[DFT (r2SCAN)] HoAsSe (#62) (remark: 4f moments left out): magnetic moment = 0.0 μB/atom
[DFT (r2SCAN)] SrNi5As3 (#63): shear modulus = 56 GPa, Young's modulus of elasticity = 148 GPa
[the study of adsorption in HSE06+D4 (starting from r2SCAN's structures)] Ba2Nd2Fe4O11 (#65), (110) slab: E_ads of OH (HSE06+D4) = 0.17 eV
[DFT (PBEsol)] V2MoRu (Fm-3m): cell volume per atom = 14 Å3/atom